DFT results

α-quartz silicon(IV) oxide (P3221, No. 154), P–H complex (P(Si)–H(i)), net spin 1 μB at charge -1 and 0 μB at charge -2, in a metastable form at charge -2 by HSE06 (remark: one charge is never the lowest (negative U); a lower electronic state was found; the pair isn't bound at some charges; such energies were too low in their lab check) => vertical defect-to-conduction-band transition energy, initial charge -2 2.87 eV, E_em for hole capture at q = -2 (vertical, if radiative) 4.95 eV
rutile TiO2 (P42/mnm), Fe on Ti's site, net spin 4 μB at charge +2 and 3 μB at charge +1 by DD-r²SCAN (remark: one charge is never the lowest (negative U); the spin is unsure; depends on the cell's size; the host also self-traps holes; such values missed their lab check) => vertical photoionization energy for hole emission from charge state +2 1.45 eV
baddeleyite-type hafnium dioxide, Fe interstitial defect, net spin 3 μB at charge +1 and 2 μB at charge 0 by HSE06 (remark: a lower electronic state was found; such energies were too low in their lab check) => vertical defect-to-conduction-band transition energy, initial charge 0 2.11 eV
hexagonal La2O3 (P-3m1), Cr on La's site, net spin 4 μB at charge -1 and 5 μB at charge -2, in a metastable form at charge -1 by HISS (remark: one charge is never the lowest (negative U); the spin is unsure; such values missed their lab check) => vertical defect-to-conduction-band transition energy, initial charge -2 2.46 eV
elemental silicon, F–O complex (F(i)–O(i)), net spin 0 μB at charge +1 and 1 μB at charge 0 by DD-r²SCAN (remark: one charge is never the lowest (negative U); such values missed their lab check) => vertical defect-to-conduction-band transition energy, initial charge 0 0.71 eV, E_em for hole capture at q = 0 (vertical, if radiative) 0.44 eV
monoclinic gallia, Ca–vacancy complex (Ca(Ga)–V(O)), on the O site with 3 Ga neighbours at a mean 1.91 Å and the Ga site with 6 O neighbours at a mean 2.00 Å, net spin 1 μB at charge +2 and 0 μB at charge +1, in a metastable form at charge +2 by HISS (remark: the host also self-traps holes; such values missed their lab check) => vertical photoionization energy for hole emission from charge state +2 2.36 eV
gallium mononitride, F–H complex (F(N)–H(i)), net spin 0 μB at charge +3 and 1 μB at charge +2 by r2SCAN (remark: one charge is never the lowest (negative U); the pair isn't bound at some charges; such energies were too low in their lab check) => vertical defect-to-conduction-band transition energy, initial charge +2 1.56 eV, E_em for hole capture at q = +2 (vertical, if radiative) 0.81 eV
ordered Hf0.5Zr0.5O2 (Pc, No. 7), F–H complex (F(O)–H(i)), on the O site with 1 Hf + 2 Zr neighbours at a mean 2.11 Å, net spin 0 μB at charge +2 and 1 μB at charge +1 by DD-r²SCAN (remark: one charge is never the lowest (negative U); the pair isn't bound at some charges; such values missed their lab check) => vertical defect-to-conduction-band transition energy, initial charge +1 1.88 eV